HSE06 hybrid DFT predicts that a (10-10) film of TaCrGe (about 12 Å thick (on the ordered crystal's own axes), with Nb for the outermost Ta) (remark: doubtful) has a work function Φ of 3.99 eV.
DFT (PBEsol) predicts that a (10-10) slab of scandium rhodium arsenide ScRhAs in #189 (slab thickness = 11.4 Å) has a work function Φ of 3.57 eV.
r2SCAN+D3(BJ)-ATM+SOC gives a (100) slab of lanthanum silver copper germanide LaAgCuGe2 in #119 (slab thickness = 8.5 Å) a work function Φ of 3.58 eV.
vdW-DF-C09 predicts that a sheet of Cr2PdTe6 in P-31m (1 layer) has a work function Φ of 5.05 eV.
vdW-DF3-opt2 predicts that a (110) slab of zirconium gallium nitride Zr3GaN in #63 (slab thickness = 12.9 Å) has a work function Φ of 3.59 eV.
rMS-RPBEl gives the point defect V_Te^{0} (next to 2 Nb and 3 Te) in a sheet of NbGeTe4 (36-site supercell) (remark: doubtful: the cells may differ in a second way, such as a distortion that only some of them made, so their differences needn't come from the stated change) a work function Φ of 4.04 eV.
HISS predicts that a (101) slab of Ti4Ru5Sn intermetallic in #123 (slab thickness = 9.0 Å) has a work function Φ of 3.63 eV.
DFT (PBEsol) predicts that the (010) surface of La3Zn2Sn2 in Immm (9.0 Å film) has a work function Φ of 3.09 eV.
r2SCAN meta-GGA predicts that a (001) slab of calcium copper phosphide CaCu4P2 in #136 (slab thickness = 7.5 Å) has a work function Φ of 4.38 eV.
DFT (PBEsol) predicts that a (010) slab of Sc6IrCo5 intermetallic in #65 (slab thickness = 6.6 Å) has a work function Φ of 4.02 eV.
DFT (PBEsol) predicts that a (100) slab of yttrium gallium silicide Y2GaSi2 in #71 (slab thickness = 4.0 Å) has a work function Φ of 3.50 eV.
HSE06 hybrid DFT gives a two-dimensional crystal of TlRuOCl4 a work function Φ of 7.06 eV.
r2SCAN+D4+SOC gives a (10-10) slab of ytterbium gold antimonide YbAuSb in #186 (slab thickness = 16.1 Å) (remark: doubtful) a work function Φ of 4.25 eV.
r2SCAN+SOC predicts that a (110) slab of Nb5Mo intermetallic in #123 (slab thickness = 9.2 Å) has a work function Φ of 4.52 eV.
HSE06 hybrid DFT gives the (10-10) surface of Rh2Au3Zn4 in P-3m1 (14.8 Å film) a work function Φ of 4.55 eV.
DFT (PBEsol) predicts that the (100) surface of NiAgCu2 in I4/mmm (7.5 Å film) has a work function Φ of 4.70 eV.
r2SCAN meta-GGA predicts that the point defect Cl_S (site 4 of 4) in a sheet of TiHf3S4Se4 (sublattice concentration 1/12) has a work function Φ of 5.23 eV.
HSE06 hybrid DFT predicts that a (001)-oriented Nb4TaSe2S2 surface in #12 (slab thickness = 6.9 Å) has a work function Φ of 3.53 eV.
r2SCAN meta-GGA predicts that a (10-10) slab of strontium copper silicide SrCu3Si2 in #194 (slab thickness = 7.0 Å) has a work function Φ of 4.10 eV.
DFT (PBEsol) predicts that the (100) surface of AlBAs2 in P-4m2 (12.8 Å film) (remark: doubtful) has a work function Φ of 4.69 eV.
DFT (PBEsol) predicts that a (11-20) slab of CoNi2Zn intermetallic in #166 (slab thickness = 7.5 Å) has a work function Φ of 4.51 eV.
r2SCAN+rVV10 gives a (001) slab of nickel copper selenide Ni4CuSe8 in #216 (slab thickness = 4.9 Å) a work function Φ of 5.49 eV.
vdW-DF2 gives the (100) surface of TiRhPtZn in I-4m2 (4.0 Å film) a work function Φ of 4.99 eV.
DFT-LDA gives the (010) surface of MgZr3Pt2PdAl2 in Amm2 (18.6 Å film) a work function Φ of 4.13 eV.